Calculations on vanadium on Mo's site beside a vacancy of S in free-standing monolayer 2H-MoS₂ with rev-vdW-DF2 (remark: a lower bound, as the guest's own compounds aren't counted; not checked against measurements) yield a ΔE_f, neutral charge state, Mo-rich, V supplied by bcc V of 1.56 eV and a ΔE_f, neutral charge state, S-rich, V supplied by bcc V of 0.22 eV.